| Crystal | Space group | System | Theory | Result |
|---|---|---|---|---|
| In5 O8 Zn1 | F-43m | - | r2SCAN | atomic volume 13 A^3/atom |
| InSb2Te | P4/mmm | (110) surface | LDA | surface energy per unit area 0.4 J/m^2 |
| cesium lead triiodide | Pnma | - | r2SCAN | clamped-ion permittivity ε∞ computed with the r2SCAN functional 4.68 |
| Co3InSn2 | P6/mmm | (10-10) surface | PBEsol | surface energy per unit area 1.5 J/m^2 |